Relaxed structures from a DFT study of the P vacancy at the In core of the 30° Shockley partial in InP (F-43m)

They can include metastable forms and reference structures, such as a clean host or a free molecule. Learned potentials proposed many of the starting structures, and made any amorphous part.

The defect in the dipole's cell (In288P287, net moment 1 μB), relaxed in r2SCAN:
575
Lattice="22.3452 -20.4671 0.9988 21.172 20.4671 -0.9253 0 0 16.707" pbc="T T T"
P 13.006 9.792 -0.392
In 29.911 10.649 -0.354
In 27.558 7.22 -0.264
P 27.518 9.778 -0.263
In 15.434 10.635 -0.268
P 17.899 6.39 -0.22
P 25.15 6.378 -0.197
In 20.319 7.229 -0.189
P 20.287 9.784 -0.205
In 22.701 10.629 -0.206
P 15.462 13.196 -0.243
P 22.7 13.186 -0.167
In 17.886 14.046 -0.172
In 25.106 14.036 -0.204
P 22.826 2.968 -0.102
In 17.976 3.838 -0.149
In 25.231 3.823 -0.138
P 17.955 16.604 -0.082
P 25.129 16.592 -0.12
In 20.378 17.468 -0.062
In 15.869 0.444 0.041
In 22.981 0.414 0.04
P 13.529 -0.477 0.143
P 28.087 -0.363 0.092
In 30.62 0.534 0.12
P 18.311 -3.825 0.211
In 20.721 -2.979 0.179
In 13.555 -3.033 0.294
In 28.055 -2.923 0.274
P 30.53 -7.218 0.408
In 11.181 -6.564 0.478
In 32.925 -6.258 0.532
P 11.231 -4.047 0.492
P 32.915 -3.663 0.468
P 8.74 -7.277 0.612
In 6.346 -3.006 0.734
In 35.375 -2.894 0.845
P 6.388 -0.442 0.87
In 4.051 0.468 0.989
P 42.933 -0.439 1.092
P 35.369 -0.35 1.228
In 40.533 0.42 1.153
P 4.403 3.003 1.241
In 6.856 3.833 1.304
P 6.92 6.39 1.424
In 35.891 3.858 1.491
P 35.955 6.419 1.539
P 9.976 -0.635 1.63
In 9.359 7.207 1.624
P 11.895 2.922 1.721
P 33.499 3.039 1.666
In 31.146 7.302 1.682
P 31.132 9.846 1.721
In 11.794 10.679 1.675
In 28.832 3.82 1.831
P 14.247 6.383 1.771
P 28.77 6.384 1.822
P 16.654 9.789 1.831
In 26.315 10.627 1.832
In 14.307 3.827 1.851
P 21.529 6.378 1.907
In 16.672 7.231 1.858
In 23.941 7.224 1.891
P 23.907 9.781 1.881
In 19.074 10.635 1.882
P 19.09 13.194 1.918
P 26.307 13.184 1.87
In 21.505 14.046 1.931
In 26.649 0.422 2.046
In 32.904 0.479 2.033
P 19.192 2.977 1.961
P 26.437 2.973 1.957
In 21.606 3.824 1.972
P 21.562 16.604 2.022
In 23.973 17.469 1.994
P 24.238 -0.433 2.121
In 12.247 0.411 2.145
In 19.366 0.428 2.141
In 21.929 -16.618 2.24
P 16.962 -0.424 2.19
P 19.523 -17.486 2.282
P 22.004 -14.059 2.329
In 24.42 -13.204 2.339
In 22.006 -6.388 2.343
P 21.95 -3.831 2.271
In 17.113 -2.978 2.303
In 24.367 -2.987 2.279
In 17.187 -13.203 2.385
P 17.202 -10.644 2.419
P 24.453 -10.643 2.374
In 19.611 -9.794 2.372
In 26.874 -9.79 2.424
P 19.593 -7.236 2.358
P 26.883 -7.225 2.398
In 14.759 -6.401 2.445
P 14.717 -3.843 2.409
P 29.305 -3.782 2.381
In 29.311 -6.353 2.477
In 9.965 -3.1 2.475
P 31.728 -10.685 2.572
In 12.379 -9.813 2.556
P 12.362 -7.263 2.603
P 34.157 -7.213 2.618
In 31.708 -2.727 2.58
In 7.535 -6.434 2.711
In 36.589 -6.384 2.827
P 7.561 -3.882 2.772
In 7.82 0.43 2.801
P 36.64 -3.825 2.904
In 39.082 -2.999 3.005
P 2.958 -0.438 3.095
P 39.26 -0.44 3.192
In 0.564 0.434 3.151
In 36.843 0.391 3.235
P 8.135 2.929 3.377
P 37.086 2.959 3.538
In 34.771 7.266 3.642
In 10.594 3.725 3.748
In 32.392 3.988 3.743
P 10.585 6.308 3.734
P 32.339 6.512 3.769
In 13.003 7.214 3.842
P 13.005 9.787 3.783
In 29.927 10.66 3.824
P 30.047 2.934 3.921
In 27.559 7.235 3.905
P 27.527 9.791 3.912
In 15.428 10.644 3.907
P 15.449 13.208 3.928
P 15.533 2.971 3.976
In 17.96 3.818 4.034
In 25.223 3.822 4.035
P 17.891 6.375 3.958
P 25.155 6.379 3.978
In 20.311 7.224 3.99
P 20.287 9.782 3.972
In 22.702 10.634 3.973
P 22.714 13.194 4.009
In 17.874 14.05 4.005
In 25.124 14.052 3.973
P 22.823 2.97 4.069
P 17.932 16.609 4.098
P 25.189 16.614 4.055
In 20.354 17.467 4.115
P 27.752 -0.489 4.199
P 20.607 -0.435 4.214
In 15.672 0.426 4.242
In 23.006 0.42 4.191
P 23.122 -17.476 4.326
In 25.543 -16.614 4.336
In 18.306 -16.63 4.373
P 25.624 -14.056 4.432
In 20.789 -13.21 4.422
P 23.213 -7.244 4.441
In 18.385 -6.394 4.449
P 25.573 -3.85 4.394
P 18.33 -3.838 4.383
In 20.734 -2.988 4.352
In 28.004 -3.041 4.433
P 13.23 -0.434 4.371
In 30.079 0.417 4.413
P 18.381 -14.067 4.46
In 28.049 -13.211 4.503
P 20.812 -10.65 4.459
P 28.089 -10.649 4.523
In 16.003 -9.801 4.517
In 23.227 -9.802 4.458
P 15.981 -7.248 4.515
In 25.634 -6.407 4.472
In 13.481 -2.985 4.476
P 13.602 -10.657 4.61
In 30.517 -9.8 4.641
P 30.536 -7.229 4.586
P 33.021 -3.786 4.629
In 11.117 -6.357 4.666
In 32.963 -6.353 4.704
P 11.062 -3.765 4.686
P 8.735 -7.253 4.791
In 6.432 -2.998 4.903
In 33.446 0.609 4.919
In 35.455 -2.983 5.025
P 6.73 -0.438 4.994
In 4.281 0.427 5.13
P 42.831 -0.437 5.269
In 40.425 0.426 5.324
P 35.711 -0.447 5.369
P 4.439 2.981 5.407
In 6.879 3.814 5.462
In 35.926 3.878 5.635
P 6.93 6.376 5.586
P 35.962 6.429 5.719
P 33.544 3.042 5.782
In 9.362 7.201 5.793
P 11.845 2.887 5.93
In 31.147 7.287 5.884
P 31.13 9.832 5.9
In 11.8 10.654 5.863
In 14.279 3.795 6.04
In 28.816 3.813 6.015
P 14.232 6.359 5.954
P 28.765 6.372 5.981
In 16.66 7.218 6.033
P 16.648 9.78 6.002
In 26.312 10.62 6.009
P 19.198 2.974 6.135
P 26.422 2.957 6.127
P 21.53 6.375 6.083
In 23.942 7.22 6.066
P 23.904 9.776 6.057
In 19.07 10.63 6.056
P 19.09 13.19 6.087
P 26.299 13.175 6.053
In 21.505 14.047 6.101
In 21.61 3.82 6.151
P 21.566 16.606 6.183
In 23.976 17.479 6.15
P 24.163 -0.454 6.312
P 16.982 -0.435 6.288
P 31.508 -0.43 6.317
In 19.381 0.424 6.276
In 26.552 0.405 6.295
In 21.906 -16.621 6.417
P 19.495 -17.485 6.454
P 21.991 -14.062 6.505
In 24.406 -13.205 6.517
P 24.442 -10.648 6.55
P 19.583 -7.24 6.543
In 21.996 -6.398 6.526
P 14.716 -3.857 6.534
P 21.932 -3.842 6.458
In 17.11 -2.988 6.458
In 24.347 -3.005 6.468
In 17.194 -13.199 6.561
P 17.199 -10.642 6.603
In 19.608 -9.797 6.553
In 26.865 -9.806 6.604
P 26.864 -7.246 6.574
In 14.762 -6.413 6.601
P 29.258 -3.839 6.562
In 31.692 -2.98 6.632
In 12.112 0.403 6.568
P 31.729 -10.692 6.747
In 12.376 -9.827 6.692
P 12.363 -7.277 6.692
In 29.291 -6.401 6.658
P 34.171 -7.245 6.818
In 7.528 -6.45 6.901
In 9.929 -3.1 6.915
In 36.595 -6.399 7.022
P 7.529 -3.902 6.994
P 36.65 -3.838 7.13
In 39.083 -2.988 7.2
P 2.981 -0.425 7.179
In 7.679 0.446 7.228
In 0.577 0.434 7.256
P 39.233 -0.429 7.417
In 36.823 0.464 7.516
P 8.089 2.965 7.58
P 9.934 -0.626 7.741
P 37.071 3.01 7.727
In 34.759 7.273 7.822
In 10.561 3.742 7.946
In 32.37 3.86 7.9
P 10.575 6.32 7.915
P 32.358 6.423 7.933
In 12.999 7.208 8.025
P 13.01 9.778 7.971
In 29.913 10.638 8.001
P 29.996 2.985 8.117
P 17.898 6.388 8.134
In 27.556 7.207 8.084
P 20.284 9.783 8.149
P 27.518 9.766 8.085
In 15.435 10.632 8.086
In 22.698 10.629 8.149
P 15.465 13.194 8.11
In 25.102 14.037 8.149
P 15.563 2.975 8.152
In 17.978 3.835 8.208
In 25.228 3.81 8.223
P 25.149 6.366 8.154
In 20.318 7.227 8.167
P 22.696 13.187 8.187
In 17.888 14.046 8.18
P 25.125 16.593 8.233
In 30.158 0.443 8.307
P 22.822 2.963 8.251
P 17.96 16.604 8.27
In 20.381 17.472 8.29
P 27.776 -0.452 8.377
P 20.552 -0.434 8.404
In 15.875 0.442 8.399
In 22.959 0.41 8.396
P 23.125 -17.478 8.489
In 25.55 -16.619 8.493
In 20.711 -2.988 8.534
P 13.533 -0.479 8.499
In 18.308 -16.624 8.557
P 18.382 -14.063 8.639
P 25.625 -14.062 8.597
In 20.79 -13.21 8.602
P 20.815 -10.651 8.637
In 23.228 -9.803 8.638
P 23.215 -7.246 8.619
In 18.367 -6.391 8.629
P 18.302 -3.833 8.563
P 25.578 -3.848 8.571
In 13.556 -3.035 8.648
In 27.998 -2.998 8.617
In 28.055 -13.228 8.67
P 28.089 -10.663 8.699
In 15.985 -9.798 8.697
P 15.958 -7.24 8.697
In 25.634 -6.405 8.65
P 13.574 -10.635 8.788
In 30.517 -9.814 8.818
P 30.53 -7.242 8.767
In 11.18 -6.568 8.832
P 11.231 -4.051 8.846
P 32.979 -3.767 8.781
In 32.952 -6.345 8.872
P 8.741 -7.286 8.966
In 6.343 -3.005 9.088
In 35.418 -2.932 9.208
P 6.383 -0.441 9.222
In 4.043 0.467 9.339
P 42.925 -0.435 9.432
In 40.522 0.425 9.479
P 35.604 -0.394 9.594
P 4.399 3.001 9.595
In 6.853 3.831 9.659
In 35.916 3.886 9.848
P 6.918 6.387 9.779
P 35.967 6.438 9.896
P 9.975 -0.635 9.985
P 33.513 3.123 10.013
In 9.357 7.202 9.979
In 31.158 7.271 10.032
In 11.795 10.665 10.038
P 11.896 2.921 10.076
P 14.247 6.382 10.133
P 31.137 9.821 10.069
In 14.308 3.825 10.208
In 28.833 3.827 10.235
P 28.769 6.385 10.169
In 16.672 7.23 10.213
In 23.945 7.217 10.247
P 16.653 9.788 10.187
P 23.907 9.775 10.232
In 19.073 10.636 10.237
In 26.314 10.625 10.18
P 26.306 13.182 10.219
P 19.198 2.974 10.317
P 26.438 2.964 10.316
In 21.613 3.817 10.334
P 21.532 6.373 10.261
P 19.087 13.195 10.274
In 21.502 14.048 10.286
In 23.97 17.47 10.349
P 31.271 -0.464 10.392
P 21.558 16.607 10.378
P 16.972 -0.424 10.55
P 24.187 -0.446 10.489
In 12.248 0.41 10.5
In 19.38 0.426 10.51
In 26.584 0.411 10.468
P 19.51 -17.484 10.628
In 21.92 -16.623 10.59
P 21.936 -3.838 10.627
In 24.351 -2.998 10.644
P 21.998 -14.065 10.681
In 17.197 -13.194 10.74
In 24.414 -13.215 10.692
P 24.442 -10.655 10.728
In 19.61 -9.794 10.727
P 19.587 -7.238 10.713
In 21.999 -6.394 10.7
P 29.234 -3.848 10.736
In 17.114 -2.979 10.659
In 33.517 0.665 10.686
P 17.202 -10.639 10.773
In 26.863 -9.812 10.778
P 26.856 -7.253 10.751
In 14.759 -6.404 10.799
In 29.279 -6.405 10.833
P 14.718 -3.846 10.763
In 9.964 -3.102 10.828
In 31.654 -2.966 10.796
P 31.726 -10.691 10.93
In 12.379 -9.821 10.91
P 12.362 -7.269 10.957
P 34.164 -7.229 10.988
In 7.534 -6.436 11.061
P 7.56 -3.883 11.124
In 36.597 -6.402 11.189
In 7.817 0.43 11.154
P 36.655 -3.843 11.277
In 39.098 -3.009 11.367
P 2.949 -0.435 11.447
In 0.552 0.434 11.501
P 39.362 -0.46 11.568
In 36.976 0.38 11.661
P 8.133 2.929 11.731
P 37.088 2.962 11.901
In 34.779 7.271 12.005
In 10.593 3.725 12.102
In 32.388 3.983 12.145
P 10.584 6.309 12.091
P 32.351 6.514 12.131
In 13 7.218 12.202
P 13.002 9.793 12.152
In 29.932 10.657 12.168
P 15.535 2.97 12.332
P 30.044 2.971 12.305
P 17.893 6.375 12.312
P 25.162 6.374 12.333
In 20.314 7.223 12.343
In 27.562 7.243 12.259
P 20.289 9.781 12.324
P 27.528 9.798 12.26
In 15.429 10.641 12.266
In 22.704 10.633 12.324
P 15.448 13.204 12.295
In 25.124 14.051 12.324
P 22.835 2.967 12.432
In 17.964 3.818 12.389
In 25.239 3.814 12.405
P 22.714 13.194 12.361
In 17.874 14.046 12.366
P 25.188 16.614 12.407
In 30.138 0.396 12.52
P 17.932 16.603 12.467
In 20.352 17.466 12.476
P 27.755 -0.453 12.591
P 20.63 -0.43 12.588
In 15.675 0.426 12.597
In 23.039 0.418 12.597
P 23.115 -17.475 12.679
In 18.307 -16.629 12.732
In 25.539 -16.615 12.689
P 18.334 -3.834 12.74
P 25.575 -3.845 12.749
In 20.739 -2.984 12.715
P 13.232 -0.433 12.725
P 18.387 -14.065 12.815
P 25.622 -14.057 12.787
In 20.794 -13.209 12.776
P 20.814 -10.648 12.813
In 23.228 -9.8 12.813
P 23.213 -7.242 12.795
In 18.388 -6.39 12.806
In 25.632 -6.4 12.828
In 13.483 -2.985 12.829
In 27.997 -2.997 12.803
In 28.048 -13.211 12.858
P 28.089 -10.649 12.879
In 16.007 -9.796 12.874
P 15.984 -7.243 12.87
P 30.533 -7.225 12.942
P 32.985 -3.736 12.94
P 13.608 -10.652 12.966
In 30.517 -9.797 12.997
In 11.119 -6.357 13.017
In 32.952 -6.316 13.044
P 11.063 -3.764 13.038
P 8.737 -7.255 13.139
In 6.431 -2.998 13.255
P 6.725 -0.437 13.347
In 35.451 -2.974 13.376
In 4.276 0.429 13.483
In 33.602 0.648 13.485
P 42.852 -0.44 13.64
In 40.454 0.427 13.721
P 35.85 -0.476 13.794
P 4.439 2.983 13.76
In 6.879 3.817 13.815
P 6.931 6.38 13.941
In 35.944 3.891 14.014
P 35.983 6.444 14.079
In 9.363 7.209 14.148
P 33.56 3.109 14.211
In 31.146 7.309 14.232
In 11.788 10.695 14.218
P 11.845 2.888 14.282
P 14.233 6.36 14.309
P 28.765 6.409 14.34
P 31.134 9.852 14.252
In 14.278 3.796 14.393
In 28.836 3.851 14.368
P 21.534 6.377 14.436
In 16.661 7.218 14.387
In 23.946 7.222 14.418
P 16.65 9.779 14.358
P 23.906 9.778 14.409
In 19.072 10.628 14.41
In 26.315 10.622 14.361
P 19.092 13.187 14.445
P 26.301 13.177 14.404
P 19.202 2.977 14.49
P 26.45 2.968 14.498
In 21.615 3.823 14.506
In 21.507 14.045 14.455
P 21.569 16.603 14.54
In 23.978 17.477 14.505
P 16.987 -0.432 14.644
P 31.505 -0.36 14.572
In 19.385 0.427 14.637
P 24.266 -0.421 14.709
In 26.701 0.421 14.738
P 19.498 -17.482 14.815
In 21.909 -16.618 14.774
P 21.955 -3.825 14.815
In 17.114 -2.985 14.814
In 24.371 -2.977 14.83
P 21.995 -14.058 14.861
In 17.21 -13.186 14.917
In 24.409 -13.198 14.872
P 24.447 -10.639 14.905
In 19.619 -9.786 14.908
P 19.597 -7.228 14.899
P 26.873 -7.231 14.927
In 22.011 -6.382 14.883
P 14.72 -3.851 14.889
P 29.273 -3.805 14.91
In 12.11 0.404 14.92
P 17.211 -10.63 14.959
In 12.382 -9.817 15.045
In 26.87 -9.792 14.958
P 12.366 -7.268 15.045
In 14.766 -6.406 14.956
In 29.294 -6.365 15.007
In 31.694 -2.883 14.968
P 31.728 -10.682 15.103
P 34.143 -7.192 15.178
In 7.53 -6.449 15.249
P 7.53 -3.902 15.345
In 9.93 -3.099 15.267
In 36.584 -6.393 15.383
P 36.626 -3.837 15.494
P 2.989 -0.426 15.538
In 39.065 -2.989 15.561
In 0.589 0.435 15.624
In 7.678 0.447 15.58
P 39.251 -0.435 15.813
P 8.089 2.966 15.932
In 36.832 0.435 15.962
P 9.933 -0.625 16.093
P 37.085 2.993 16.098
In 34.776 7.3 16.176
In 10.561 3.745 16.298
In 32.377 3.956 16.314
P 10.575 6.324 16.267
P 32.366 6.499 16.297
P 30.027 3.025 16.449
In 12.997 7.219 16.373
P 15.562 2.977 16.503
P 23.131 -17.475 16.845
In 25.554 -16.614 16.848
P 20.569 -0.426 16.759
In 18.314 -16.624 16.924
P 25.63 -3.805 16.924
P 18.389 -14.061 16.997
P 25.629 -14.056 16.952
In 20.796 -13.202 16.958
In 28.058 -13.218 17.025
P 20.826 -10.641 16.991
In 23.24 -9.785 16.992
P 23.239 -7.224 16.973
In 18.375 -6.383 16.983
In 25.661 -6.368 17.006
P 28.093 -10.651 17.052
P 13.585 -10.613 17.143
In 15.996 -9.785 17.051
P 15.966 -7.228 17.051
In 30.519 -9.793 17.172
